Calculated properties

At the DFT-HSE06 level, Tl2Sn2S5 (C2/c) shows a calculated minimum vertical gap between the valence and conduction bands of 2.20 eV, a calculated Eg (with SOC) of 2.10 eV and a calculated min. direct gap (incl. SOC) of 2.17 eV. In the lab, Tl2Sn2S5 (C2/c) shows a band gap of 1.17 eV.
According to DFT-HSE06, Mn2AlCr3S8 (R-3m) has a calculated minimum vertical gap between the valence and conduction bands of 2.48 eV.
At the DFT-r2SCAN level, hexagonal Ni7Ge (P-6m2) shows an unscreened intraband plasma energy of 4.08 eV, a lowest unscreened intraband plasma energy over electric-field directions of 3.72 eV, an energy of the lowest-lying plasmon of 14.94 eV, a plasmonic figure of merit −ε′/ε″ at 633 nm of 0.43, a solar absorptance of an opaque sample of 32 % and a visible light transmittance of a 10 nm film of 21 %.
At the DFT-r2SCAN level, cubic Zr2Ru6C (Fm-3m) shows a stiffness matrix element C11 of 375 GPa, a stiffness matrix element C12 of 203 GPa and a stiffness matrix element C44 of 152 GPa.
According to r²SCAN+rVV10 shifted to the HSE06 gap, monoclinic Cu2Al2Te3S (C2) has a long-wavelength index of refraction of 2.75, an electronic contribution to the dielectric constant of 7.57, a real part of the complex refractive index at 589 nm of 3.04, a zero-frequency electronic birefringence Δn(0) of 0.017, a Δn(589 nm) of 0.047 and a threshold energy for direct absorption of 1 per micrometer of 2.31 eV.
At the r²SCAN+rVV10 level, tetragonal Ag3SnTe4 (I-42m) (remark: metallic, and in good metals electrons carry most of the heat) shows an electronic thermal conductivity at 300 K from the Wiedemann–Franz law (PBEsol+SOC) of 12 W/(m·K), a B/G ratio of 5.18, a longitudinal sound velocity of 3.09 km/s, a transverse speed of sound of 1.21 km/s, a vm of 1.37 km/s, a ΘD of 128 K and a minimum lattice contribution to the thermal conductivity of 0.30 W/(m·K).
According to r²SCAN+U+rVV10, monoclinic Mg2CrBr6 (C2/m) has an energy above the hull (EAH) of 14 meV/atom and a crystallographic density Dx of 4.04 g/cm³.
According to DFT-r2SCAN, monoclinic La2Ce3AcN6 (C2/m) has a n(La 5d) per atom summed over filled states of 1.5, an occupied La 5d band center relative to the Fermi level of -2.43 eV, a n(La 4f) per atom summed over filled states of 0.2, an occupied La 4f band center relative to the Fermi level of -2.31 eV, a n(Ce 5d) per atom summed over filled states of 1.6 and an occupied Ce 5d band center relative to the Fermi level of -2.70 eV.
According to DFT-r2SCAN, hexagonal MgMn4GaC2 (P-6m2) has a bulk elastic modulus of 128 GPa.
At the DFT-r2SCAN level, monoclinic Y4AuTeS2 (P2/m) shows a G of 37.8 GPa, a Young's modulus E of 97.7 GPa, a ν of 0.29, a crystallographic density Dx of 6.36 g/cm³, a B of 77.5 GPa and a universal anisotropy factor AU of 1.8.
According to DFT-r2SCAN, tetragonal SmAu2Si2 (I4/mmm) has a ρλ along the worst axis of 17.8 ×10⁻¹⁶ Ω m².
At the r²SCAN+rVV10 level, orthorhombic TeSe (Pmmn) shows a crystallographic density Dx of 5.07 g/cm³.
At the r²SCAN+rVV10 level, tetragonal SrSnGeBr6 (P42nm) shows an average Bader charge of Sr of 1.59 e, an average Bader charge of Sn of 1.23 e, an average Bader charge of Ge of 1.05 e and an average Bader charge of Br of -0.64 e.
According to r²SCAN+rVV10, rhombohedral Ca2LaZn2Ge2 (R-3m) has a L* value of 74, a CIELAB a* (+ red, − green) of 1, a colour coordinate b* of 5 and a CIELAB chroma of 5.
At the DFT-r2SCAN level, tetragonal YNi2Zn2 (I4/mmm) shows an imaginary dielectric function ε2 (interband only) at 3 eV of 10 and an imaginary dielectric function ε2 (interband only) at 5 eV of 4.3.
According to DFT-r2SCAN, Ba2CoInO5 (P21) has a TMF of 352 K, a Curie–Weiss θ of -335 K, an energy span of the magnon dispersion of 49 meV, a speed of the fastest magnons of 25 km/s and a slowest magnon speed of 3.8 km/s.